Crystal  Symmetry  Method  Remark  Result
NaAlSiO4  I-4, tetragonal  RS-DDH  -  calculated smallest direct gap 9.014 eV
ReMo2Se2Te4  P-6m2, hexagonal  r2SCAN meta-GGA  -  density of states within about 0.2 eV of the Fermi level 0.226 states/eV per atom
Ba2IrNiO6  Fm-3m  r2SCAN meta-GGA  -  net magnetic moment 0.50 μB/atom
La2AuAl7  P-4m2, tetragonal  HSE06 hybrid DFT  doubtful: it includes the strain energy of another functional's geometry  formation energy -0.55 eV/atom